First-principles data

Calculations on Sc6RuGa5 (Cmmm, orthorhombic) with DFT (r2SCAN) (remark: metallic, and in good metals electrons carry most of the heat) yield a Pugh's ductility index (B/G) of 1.96, a longitudinal speed of sound of 5.42 km s⁻¹, a transverse sound velocity of 2.98 km s⁻¹, a mean sound speed of 3.33 km s⁻¹, a θ_Debye of 377 K and a minimum phonon thermal conductivity of 0.92 W m⁻¹ K⁻¹.

Calculations on YPtAg (Cmcm) with DFT (r2SCAN) yield a shortest Ag–Ag distance of 2.81 Å, a Pt–Ag nearest-neighbor distance of 2.88 Å and an Y–Pt nearest-neighbor distance of 2.90 Å.

Calculations on Cs3Cu2MnBr8 (P-3m1, trigonal) with hybrid DFT (HSE06) yield a max. abs. magnetic moment per Mn atom (within atomic spheres) of 4.46 μB and a max. abs. magnetic moment per Cu atom (within atomic spheres) of 0.21 μB.

Calculations on Y2GeTe4 (C2/m, monoclinic) with r²SCAN+rVV10 yield a V/N of 32.6 Å³ per atom.

With r²SCAN+rVV10, we obtain for SiH2Se (Pnna, orthorhombic) a b-axis hole effective mass of 0.63 m_e, a hole effective mass along a of 1.1 m_e and a hole effective mass along the c axis of 2.1 m_e.

Calculations on EuAsO2Cl (P21/m, monoclinic) with DFT (r2SCAN) yield a heat of formation of -2.13 eV per atom.

Calculations on Y2WO6 (P212121) with r²SCAN + spin-orbit coupling yield a VB spin splitting of 0.00 meV, a valence-band spin-splitting constant of 0.06 eV Å and a spin splitting of the conduction band of 44 meV.

Calculations on Nb2RuIr5 (Pbam) with DFT (r2SCAN) yield a niobium 4d occupation number per atom of 4.1, a centre of gravity of the occupied Nb 4d states with respect to the Fermi energy of -3.51 eV, a ruthenium 4d occupation number per atom of 7.2, a centre of gravity of the occupied Ru 4d states with respect to the Fermi energy of -2.73 eV, an iridium 5d occupation number per atom of 7.8 and a centre of gravity of the occupied Ir 5d states with respect to the Fermi energy of -3.47 eV.